Computed values

| Compound | Space group | Case | Functional | Remark | Surface energy γ [J/m²] |
|---|---|---|---|---|---|
| (10-1)-oriented CuTi2Si2 surface | C2/m | - | r2SCAN | - | 2.05 |
| (20-23)-oriented SnHf2N MAX phase surface | - | - | r2SCAN | - | 1.38 |
| AgInGeS4 | I-4 | (101) surface | r²SCAN+rVV10 | - | 0.61 |
| (21-30)-oriented AlTiHf surface | P63/mmc | - | r2SCAN | - | 2.18 |
| (102)-oriented SrGeOSe2 surface | P212121 | - | r²SCAN+rVV10 | - | 0.57 |
| (001)-oriented In8IrLi2 surface | P4/mmm | - | r2SCAN | - | 0.52 |
| (11-21)-oriented CdSe surface | P63mc | - | r2SCAN | - | 0.42 |
| Sr2YNbO6 | Fm-3m | (331) surface | r²SCAN+rVV10 | perhaps lowered by a distortion | 1.63 |
| (100)-oriented Ga3Ta5 surface | I4/mcm | - | r2SCAN | - | 2.73 |
| ZrSnO4 | Cmmm | (310) surface | r2SCAN | - | 1.46 |
| (100)-oriented MoLaO3 surface | Pnma | - | r²SCAN+U | - | 1.48 |
| (20-21)-oriented CaCu5-type Cu5La surface | - | - | r2SCAN | - | 1.30 |